- perovskite CaTiO3 with 4 Sn for Ti in 8 formula units, one quasi-random cell, stress-free: GGA-PBEsol (remark: not checked against measurements) energy relative to 0.5 perovskite CaTiO3 + 0.5 perovskite CaSnO3 49.1 meV per formula unit